Sc2InAl3N6 [P-3m1] was studied in GAM, where its hole mass (harmonic mean over directions) equals 0.645 m_e, its shear modulus (Hill average) equals 114.9 GPa, its Young's modulus (Hill average) equals 289.4 GPa, its elastic constant C11 equals 388.9 GPa and its elastic constant C12 equals 129.1 GPa.
Within r2SCAN meta-GGA, BeCd6SeTe6 [R3m] is found to have a hole mass (harmonic mean over directions) of 0.295 m_e.
Within rev-vdW-DF2, In3GaAl2N6 [P3m1] is found to have a hole mass (harmonic mean over directions) of 0.301 m_e.
InGaAlP3 [Pmm2] was studied in PBEsol+D3(BJ), where its hole mass (harmonic mean over directions) equals 0.255 m_e.
Na2HOBr [P21/m] was studied in mTASK (remark: doubtful), where its hole mass (harmonic mean over directions) equals 1.389 m_e.
Within AM05, Al8P7As [F-43m] is found to have a hole mass (harmonic mean over directions) of 0.328 m_e.
LuScInF7 [Amm2] was studied in SG4, where its hole mass (harmonic mean over directions) equals 3.404 m_e.
Sr4PBiO [I4mm] was studied in DFT-LDA (remark: doubtful), where its hole mass (harmonic mean over directions) equals 0.270 m_e.